Calculated properties

compound, symmetry, method, enthalpy of formation [eV per atom], expt.
Ni12Ca2Si7, P-6, r2SCAN, -0.6, -
Ir2ScO6, P-31m, r2SCAN, -1.6, -
Zn6Ag5La3, Immm, r2SCAN, -0.3, -
CoV15C8, Cm, r2SCAN, -0.5, -
Zr4Co2N, Fd-3m, r2SCAN, -0.7, -
TiNb2O7, P1, r2SCAN, -3.0, -
Ir4ReMg2B2As, P4/mbm, r2SCAN, -0.3, -
tetragonal TiBaO3, P4mm, r2SCAN, -3.4, "formation enthalpy = -1659.8 kJ/mol, or -3.4405 eV/atom (298 K)"
Ag8RuV7F48, R-3, r2SCAN, -2.5, -
CuCo4Ti3, P4/mmm, r2SCAN, -0.3, -
Bi8Ge7TcTe20, P1, r2SCAN+rVV10, -0.1, -
2H-SiC, P63mc, r2SCAN, -0.3, "SiC (phase not stated): formation enthalpy = -15 kcal/mol, or -0.325 eV/atom (298 K)"